Calculated properties

Mg2GeZnO4 (space group #38), with the lattice vectors of Mg2CdZnO4; DFT (PBE); mean distance to the nearest neighbour 2.011 Å; mean distance from the Ge site to its 4 nearest neighbours 2.185 Å
Sn4S3Se2Te3 (space group #6); DFT (r2SCAN) (remark: doubtful: it includes the strain energy of another functional's geometry); formation energy -0.28 eV/atom
BaSrHf2O6 (space group Imm2); DFT (PBEsol); density 8.124 g/cm³; mean distance to the nearest neighbour 2.178 Å; lattice constant a 5.813 Å; lattice constant b 8.183 Å; lattice constant c 5.826 Å; mean distance from the Hf site to its 6 nearest neighbours 2.072 Å
rhombohedral perovskite BiAlO3, under 5 GPa pressure; PET-OMat-S (machine-learned potential); volume 11.0 Å³/atom
ordered Hf0.25Zr0.75N (space group #221); SCAN (remark: doubtful: it includes the strain energy of another functional's geometry); formation energy -1.99 eV/atom
Ba2PbSnO6 (space group #123), -2.25% biaxial (001) strain at constant perpendicular cell length; PET-MAD-S 1.6 (machine-learned potential); energy relative to the unstrained cell 17.14 meV/atom; mean in-plane stress, positive in tension -8.604 GPa
NbMoN2 (space group P-3m1); DFT (r2SCAN); lowest optical phonon at the zone centre (negative if imaginary) 189.8 cm⁻¹
orthorhombic MgGeN2 (space group Pna21); DFT (PBE); lowest optical phonon at the zone centre (negative if imaginary) 158.8 cm⁻¹; mean electronic relative permittivity 5.032; long-wavelength refractive index (mean over directions) 2.243